- entrance complex for the Rh(CO)₄ + HBr abstraction channel of the gas-phase Br + RhH(CO)₄ reaction, 2S+1 = 2: ωB97M-V//ωB97X-D3(BJ) (remark: not checked against measurements) ΔH_298 with respect to the isolated reactants -71.8 kJ mol⁻¹
- product complex formed when Zr(N(CH₃)₂)4 is protonolyzed by HCOOH in the gas phase to Zr(N(CH₃)₂)3(HCOO) and HN(CH₃)₂, multiplicity = 1: PW6B95-D3(BJ)//ωB97X-D3(BJ) (remark: not checked against measurements) ΔH_298 with respect to the isolated reactants -180.6 kJ mol⁻¹
- intermediate complex on the reactant side of the transition state for the gas-phase insertion Ti(CH₃)Cl₃ + SiCl₂ → Ti(SiCl₃)(CH₃)Cl₂, multiplicity = 1: r2SCAN-D4//ωB97X-D3(BJ) (remark: not checked against measurements) ΔH_298 with respect to the isolated reactants -24.4 kJ mol⁻¹
- intermediate (IM) formed from NiCl₂ and SiF₂ en route to the insertion product Ni(SiClF₂)Cl in the gas phase, on the triplet surface, with both reactant-side and product-side bonds: PBE0-D3(BJ)//ωB97X-D3(BJ) (remark: not checked against measurements) ΔH_298 with respect to the isolated reactants -113.3 kJ mol⁻¹
- NbBr₅···CH₃CH(CH₃)OH reactant complex on the gas-phase protonolysis pathway to Nb(CH₃CH(CH₃)O)Br₄ + HBr, multiplicity = 1: ωB97M-V//ωB97X-D3(BJ) (remark: not checked against measurements) ΔH_298 with respect to the isolated reactants -87.8 kJ mol⁻¹
- complex formed between RuCl₄ and CH₃ prior to the gas-phase abstraction yielding RuCl₃ and CH₃Cl, 2S+1 = 2: ωB97M-V//ωB97X-D3(BJ) (remark: not checked against measurements; a ground state's spin is unsure) ΔH_298 with respect to the isolated reactants -89.4 kJ mol⁻¹
- encounter complex for gas-phase conversion of MoI₄ and SiCl₄ into MoClI₃ and SiCl₃I by ligand exchange, in the S = 1 spin state: ωB97M-V//ωB97X-D3(BJ) (remark: not checked against measurements) ΔH_298 with respect to the isolated reactants -12.2 kJ mol⁻¹
- an intermediate of the gas-phase ligand exchange NbBr5 + Al(N(CH3)2)3 → Nb(N(CH3)2)Br4 + Al(N(CH3)2)2Br, singlet, with both the old and the new bonds: PW6B95-D3(BJ)//ωB97X-D3(BJ) (remark: not checked against measurements) ΔH_298 with respect to the isolated reactants -138.4 kJ mol⁻¹